unsupported slab model of β-Ga2O3(100) built from 6 cation layers of the C2/m crystal, indexed on a 12.2 × 3.0 × 5.8 Å cell, 2×1 cell, bare, doped with 1 Si for Ga and 1 N for O per 35 Å² cell, dopants in the second cation layer by r2SCAN+rVV10 (remark: not checked against measurements) → average bond-vector change from doping in cation layer 1, counting from the doped side 0.05 Å, average bond-vector change from doping in cation layer 2, counting from the doped side 0.13 Å, average bond-vector change from doping in cation layer 3, counting from the doped side 0.05 Å, average bond-vector change from doping in cation layer 4, counting from the doped side 0.02 Å, average bond-vector change from doping in cation layer 5, counting from the doped side 0.01 Å, average bond-vector change from doping in cation layer 6, counting from the doped side 0.00 Å
freestanding (001)-oriented Hf0.5Zr0.5O2 thin film 6 cation layers thick, cut from the ferroelectric orthorhombic Pca2_1 phase, polar axis ∥ c, Hf–Zr alternating planes, 1×2 cell, 2(OH⁻ on +P face + H⁺ on −P face), 1 Be on Hf and 1 V_O per 53 Å² cell, dopants at the +P surface, in its outermost cation layer by r2SCAN+rVV10 (remark: not checked against measurements; includes a lasting rearrangement of the host) → average change in bond vectors upon doping, cation layer 1 counted from the polarization-positive face 0.89 Å, average change in bond vectors upon doping, cation layer 2 counted from the polarization-positive face 0.14 Å, average change in bond vectors upon doping, cation layer 3 counted from the polarization-positive face 0.05 Å, average change in bond vectors upon doping, cation layer 4 counted from the polarization-positive face 0.02 Å, average change in bond vectors upon doping, cation layer 5 counted from the polarization-positive face 0.01 Å, average change in bond vectors upon doping, cation layer 6 counted from the polarization-positive face 0.00 Å
freestanding (100)-oriented ZrO2 thin film 6 cation layers thick, cut from the ferroelectric orthorhombic Pca2_1 phase, polar c axis, 1×2 lateral cell of 51 Å², no passivation, 1 substitutional Ce on Zr in the central layers by r2SCAN+rVV10 (remark: not checked against measurements; the doped film is only metastable) → average bond-vector change from doping in the 1-from-surface cation layer, both-face mean 0.01 Å, average bond-vector change from doping in the 2-from-surface cation layer, both-face mean 0.04 Å, average bond-vector change from doping in the 3-from-surface cation layer, both-face mean 0.07 Å
free-standing ZrO2 slab (parent phase: monoclinic P21/c, orientation: (-111), cation layers: 6), 2×1 lateral cell (89 Å²), no adsorbates, 2 substitutional Al at Zr sites and 1 V_O, dopants in the subsurface cation layer by r2SCAN+rVV10 (remark: not checked against measurements) → average bond-vector change from doping in cation layer 1, counting from the doped side 0.23 Å, average bond-vector change from doping in cation layer 2, counting from the doped side 0.31 Å, average bond-vector change from doping in cation layer 3, counting from the doped side 0.10 Å, average bond-vector change from doping in cation layer 4, counting from the doped side 0.03 Å, average bond-vector change from doping in cation layer 5, counting from the doped side 0.01 Å, average bond-vector change from doping in cation layer 6, counting from the doped side 0.00 Å
free-standing HfO2 slab (parent phase: monoclinic P21/c, orientation: (001), cation layers: 6), unterminated 2×1 slab cell, 53 Å², 1 Si replacing Hf, dopants in the middle of the slab by r2SCAN+rVV10 (remark: not checked against measurements) → average bond-vector change from doping in the 1-from-surface cation layer, both-face mean 0.05 Å, average bond-vector change from doping in the 2-from-surface cation layer, both-face mean 0.11 Å, average bond-vector change from doping in the 3-from-surface cation layer, both-face mean 0.18 Å
freestanding (001)-oriented Hf0.5Zr0.5O2 thin film 6 cation layers thick, cut from the ferroelectric orthorhombic Pca2_1 phase, polar axis c, Hf and Zr in alternate planes, 1×2 cell, with 2 × (OH⁻ added on the positive face and H⁺ added on the negative face), doped with 1 Ce for Hf per 53 Å² cell, dopants in the middle layers by r2SCAN+rVV10 (remark: not checked against measurements) → average change in bond vectors upon doping, cation layer 1 counted from the polarization-positive face 0.01 Å, average change in bond vectors upon doping, cation layer 2 counted from the polarization-positive face 0.01 Å, average change in bond vectors upon doping, cation layer 3 counted from the polarization-positive face 0.04 Å, average change in bond vectors upon doping, cation layer 4 counted from the polarization-positive face 0.11 Å, average change in bond vectors upon doping, cation layer 5 counted from the polarization-positive face 0.10 Å, average change in bond vectors upon doping, cation layer 6 counted from the polarization-positive face 0.05 Å
freestanding ZrO2 membrane with (101) faces and 6 cation layers, derived from the tetragonal P42/nmc polymorph, bare, 1 Nb_Zr + 1 N_O per 45 Å² cell in the first subsurface cation layer, hkl on a = 3.6, b = 3.6, c = 5.2 Å by r2SCAN+rVV10 (remark: not checked against measurements) → average bond-vector change from doping in cation layer 1, counting from the doped side 0.27 Å, average bond-vector change from doping in cation layer 2, counting from the doped side 0.16 Å, average bond-vector change from doping in cation layer 3, counting from the doped side 0.09 Å, average bond-vector change from doping in cation layer 4, counting from the doped side 0.04 Å, average bond-vector change from doping in cation layer 5, counting from the doped side 0.02 Å, average bond-vector change from doping in cation layer 6, counting from the doped side 0.05 Å
free-standing HfO2 slab (parent phase: monoclinic P21/c, orientation: (001), cation layers: 6), 2×1 in-plane supercell, bare slab, 2 Al replacing Hf plus 1 O vacancy in a 53 Å² cell, dopants in the topmost cation layer by r2SCAN+rVV10 (remark: not checked against measurements) → average bond-vector change from doping in cation layer 1, counting from the doped side 0.68 Å, average bond-vector change from doping in cation layer 2, counting from the doped side 0.15 Å, average bond-vector change from doping in cation layer 3, counting from the doped side 0.05 Å, average bond-vector change from doping in cation layer 4, counting from the doped side 0.02 Å, average bond-vector change from doping in cation layer 5, counting from the doped side 0.01 Å, average bond-vector change from doping in cation layer 6, counting from the doped side 0.00 Å